First-principles data

| crystal | case | method | remark | newly formed In–F bond distance in the product state [Å] | newly formed O–H bond distance in the product state [Å] |
|---|---|---|---|---|---|
| fluorinated bixbyite In2O3(111), with 10.1 F per nm² | etch step *InF3 + *O + HF(g) + H2O(g) → *InF3-F + *O-H + H2O(g) (HF splitting its H-F bond over InF3 and O, with H2O as the proton's relay), at a site with one In that starts bonded to O at 2.09, O at 2.17, O at 2.29, F at 2.11, F at 2.16 and F at 2.24 Å, 1.78 nm² cell | r2SCAN+rVV10 | a surface atom is also pulled from its site; the surface has many forms, and lower ones may exist | 1.98 | 1.00 |